crystal; system; functional; remark; core-level Rh 3d5/2 binding energy (from the Fermi level, calibrated to one measured line) [eV]; core-level Rh 3d5/2 binding-energy shift (relative to the substrate's own line) [eV]; initial-state part of the Rh 3d5/2 shift (relative to the substrate's own line) [eV]; final-state (screening) part of the Rh 3d5/2 shift (relative to the substrate's own line) [eV]
bare (111)-oriented rhodium surface; "surface Rh atom (bonded to H and 9 Rh; level with the adsorbate-free surface's top heavy atom; one of 6 alike) beside reacted SiH4 (split into SiH (on Rh) and 3 × H (on Rh)), adsorbed at an areal density of 1.01/nm²"; r²SCAN ΔSCF on r²SCAN+rVV10 geometries; "its lab check passed, but had no case like this; other products may be lower"; 306.83; -0.39; -0.44; 0.05